compound  symmetry  system  theory  result
Ge5Si  P3m1  (11-20) surface, 8.1 Å film, hydrogen-capped  r²SCAN+rVV10  calculated band gap 1.3 eV
Ge2BiSbTe5  Cm  (010) slab, film 12.1 angstroms in thickness  MACE-MPA-0 (machine-learned potential)  surface energy per unit area 0.1 J/m2
Sn2GeSe6  C2/m  sheet, 2L  PBE+D3(BJ)  valence band maximum below the vacuum level 5.7 eV
IrCuAl2  Cmme  under +1.2% of biaxial strain in the (010) plane (on the ordered crystal's own axes)  PBEsol  average DOS within approximately ±0.4 eV of the Fermi level 0.084 states/eV per atom
IrCoAl2  -  (110) film, ca. 8 Å thick  PBEsol  lattice parameter a 4.130 Å; unit cell dimension b 5.840 Å; average distance from each atom to its closest neighbor 2.485 Å; thickness excluding van der Waals radii 6.422 Å
Pd2Ni3  Immm  (001) slab, film 6.6 angstroms in thickness  MEAM (force field)  surface energy per unit area 1.8 J/m2
Fe3Co2Ni  P4/mmm  Pd substituting for Ni, 1 in 4  PBE  lattice parameter a 2.715 Å; c-axis length 9.503 Å; average nearest-neighbor distance at the 8-coordinate dopant site 2.598 Å; volume change per atom 1.286 %
Sn3ZnO4  Cmmm  -  PBEsol  volume 14 Å³/atom
Al3As2P  Imm2  -  PBE  highest Γ-point phonon frequency of the simulation cell 408.0 1/cm
YSc5N6  C2/m  (100) slab, film 4.9 angstroms in thickness  LDA  workfunction 3.8 eV
LiAg  I41/amd  (001) slab, film 6.0 angstroms in thickness  PBE  average distance from each atom to its closest neighbor 2.764 Å; distance between the top and bottom atomic planes of the slab 4.578 Å; minimum interatomic distance 2.709 Å
Mo2S2SeTe  Pm  sheet, layer count 1  PBE+D3(BJ)  E_f -0.6 eV atom⁻¹